Computed values

At the DFT-r2SCAN level, one impact of a neutral 25 eV Kr atom on Si(100)-2×1 fully covered by Br-Si-Si-Br dimers (incident along the normal, aimed at a point 0.1 Å from the highest Si atom, on a line that passes 0.77 Å from Br 2.1 Å above the top and 0.10 Å from Si at the top, slab at 0 K, at the moment of the greatest force on the projectile) (remark: not checked against measurements; one trajectory, not a mean) shows an E_pot − E_pot(slab at rest, projectile at ∞) of 11.62 eV.
At the PBEsol on r2SCAN geometries level, one impact of a neutral 50 eV Kr atom on Si0.5Ge0.5(100)-(2×1):Cl surface with one Cl bonded to each dimer atom (incident along the normal, on a line that passes 0.53 Å from Cl 2.0 Å above the top and 1.22 Å from Ge at the top, slab at 0 K, at the moment of the greatest force on the projectile) (remark: not checked against measurements; one trajectory, not a mean) shows an E_pot − E_pot(slab at rest, projectile at ∞) of 16.17 eV.
According to PBEsol on r2SCAN geometries, one impact of a neutral 25 eV Ar atom on β-Si3N4(0001) surface with 6.0 OH/nm² and 6.0 NH/nm² (incident along the normal, aimed at a point 0.1 Å from the highest Si atom, on a line that passes 0.96 Å from O 1.2 Å above the top and 1.84 Å from H 1.1 Å above the top, slab at 0 K, at the moment of the greatest force on the projectile) (remark: not checked against measurements; one trajectory, not a mean) has an E_pot − E_pot(slab at rest, projectile at ∞) of 5.75 eV.